DFT results

Mg$_{2}$CdTe$_{3}$ (space group Cmc2$_{1}$, orthorhombic) by r2SCAN => density 4.39 g/cm³, energy above competing phases 3 meV/atom, cohesive energy 2.78 eV/atom
SrCu2GeSe4 (space group Ama2) by r²SCAN+rVV10 => density 5.34 g/cm³, energy above competing phases 13 meV/atom, cohesive energy 3.94 eV/atom; vs experiment: density 5.279 g/cm³ (orthorhombic, single crystal, from X-ray cell)
Ag$_{6}$(TeO$_{6}$)(O$_{2}$) (space group R-3, rhombohedral) by r2SCAN => density 7.20 g/cm³, energy above competing phases 42 meV/atom, cohesive energy 3.19 eV/atom
CrP$_{2}$O$_{7}$ (space group P2$_{1}$, monoclinic) by r²SCAN+U => density 3.04 g/cm³, energy above competing phases 24 meV/atom
Ba6Pd2Ag (space group P-31m) by r2SCAN => density 4.48 g/cm³, energy above competing phases 18 meV/atom, cohesive energy 2.93 eV/atom, states at Fermi level 0.57 per eV per atom
Y6GaSi2 (space group P-62m) by PBEsol => density 4.95 g/cm³, energy above competing phases 80 meV/atom, states at Fermi level 1.46 per eV per atom
TiCuSn (space group P6$_{3}$mc, hexagonal) by r²SCAN+rVV10 => density 7.69 g/cm³, energy above competing phases 9 meV/atom, cohesive energy 4.44 eV/atom, states at Fermi level 0.40 per eV per atom
Mn$_{2}$Fe$_{3}$Al$_{4}$ (space group I4/mmm, tetragonal), nonmagnetic calculation by r2SCAN => density 6.21 g/cm³, cohesive energy 3.92 eV/atom, states at Fermi level 1.082 per eV per atom
LiGaSi (space group F-43m, cubic) by r2SCAN => density 3.46 g/cm³, energy above competing phases 17 meV/atom, cohesive energy 3.27 eV/atom
ScInSe$_{3}$ (space group Cmc2$_{1}$, orthorhombic) by r²SCAN+rVV10 => density 5.16 g/cm³, energy above competing phases 62 meV/atom, cohesive energy 4.26 eV/atom
LaIr (space group P6$_{3}$/mmc, hexagonal) by optB86b-vdW => density 11.08 g/cm³, energy above competing phases 6 meV/atom, states at Fermi level 0.37 per eV per atom
Pr$_{2}$Rh$_{2}$Ge (space group C2/c, monoclinic) by r2SCAN => density 8.68 g/cm³, energy above competing phases 27 meV/atom, states at Fermi level 0.73 per eV per atom
Al$_{2}$SbAs (space group I-42d, tetragonal) by r2SCAN => density 4.01 g/cm³, energy above competing phases 20 meV/atom, cohesive energy 3.58 eV/atom
Mg$_{3}$IrO$_{6}$ (space group R-3, rhombohedral) by r2SCAN => density 5.54 g/cm³, energy above competing phases 27 meV/atom, cohesive energy 5.00 eV/atom
Hg4Te3S (space group Pmn21) by r²SCAN+rVV10 => density 7.83 g/cm³, energy above competing phases 25 meV/atom, cohesive energy 1.85 eV/atom, states at Fermi level 0.00 per eV per atom
Li$_{2}$ZnF$_{4}$ (space group Imma, orthorhombic) by r2SCAN => density 3.58 g/cm³, energy above competing phases 11 meV/atom, cohesive energy 4.06 eV/atom
Nb$_{6}$AlC$_{4}$ (space group Cmcm, orthorhombic) by r2SCAN => density 7.34 g/cm³, energy above competing phases 35 meV/atom, cohesive energy 7.22 eV/atom, states at Fermi level 0.35 per eV per atom
Sc$_{2}$Ag$_{3}$ (space group I4/mmm, tetragonal) by r2SCAN => density 7.17 g/cm³, energy above competing phases 21 meV/atom, cohesive energy 3.59 eV/atom, states at Fermi level 0.62 per eV per atom
LaGe (space group Pnma, orthorhombic) by r2SCAN => density 6.51 g/cm³, energy above competing phases 14 meV/atom, cohesive energy 4.83 eV/atom, states at Fermi level 0.74 per eV per atom
Ba$_{5}$CdAl$_{5}$ (space group P-6m2, hexagonal) by r2SCAN => density 4.25 g/cm³, energy above competing phases 2 meV/atom, cohesive energy 2.96 eV/atom, states at Fermi level 0.62 per eV per atom
TmCo4B (space group P6/mmm) by r2SCAN => density 9.56 g/cm³, energy above competing phases 46 meV/atom, states at Fermi level 0.58 per eV per atom
BaCuV$_{2}$O$_{7}$ (space group Pnma, orthorhombic) by r²SCAN+U => density 4.43 g/cm³, energy above competing phases -3 meV/atom
MgCd$_{7}$O$_{8}$ (space group P3m1, trigonal) by r²SCANh => density 6.28 g/cm³, energy above competing phases 88 meV/atom
Y$_{2}$GeCl$_{2}$ (space group R-3m, rhombohedral) by r²SCAN+D4 => density 4.00 g/cm³, energy above competing phases -44 meV/atom
Cd$_{4}$Se$_{3}$S (space group Pmn2$_{1}$, orthorhombic) by r²SCAN+rVV10 => density 5.42 g/cm³, energy above competing phases 2 meV/atom, cohesive energy 2.79 eV/atom
TiV3Zn2C2 (space group P3m1) by r2SCAN => density 6.03 g/cm³, energy above competing phases 45 meV/atom, cohesive energy 5.07 eV/atom, states at Fermi level 0.65 per eV per atom
TmMgGa (space group P-62m, hexagonal) by r2SCAN => density 6.76 g/cm³, energy above competing phases -41 meV/atom, states at Fermi level 0.11 per eV per atom
FeGe (space group C2/m, monoclinic) by r2SCAN => density 7.52 g/cm³, energy above competing phases 79 meV/atom, cohesive energy 4.24 eV/atom, states at Fermi level 0.45 per eV per atom
ZnIn$_{2}$SnP$_{4}$ (space group I-4, tetragonal) by r²SCAN+rVV10 => density 4.67 g/cm³, energy above competing phases 3 meV/atom, cohesive energy 3.38 eV/atom
SrHgCl$_{4}$ (space group I4$_{1}$/a, tetragonal) by r2SCAN => density 4.29 g/cm³, energy above competing phases 18 meV/atom, cohesive energy 3.03 eV/atom
BaHg$_{2}$Bi (space group Fm-3m, cubic) by r2SCAN => density 9.90 g/cm³, cohesive energy 1.87 eV/atom, states at Fermi level 0.65 per eV per atom
rhombohedral CuFeO$_{2}$ by r²SCAN+U+rVV10 => density 5.54 g/cm³, energy above competing phases 10 meV/atom; vs experiment: density 5.41 g/cm³ (delafossite, natural mineral)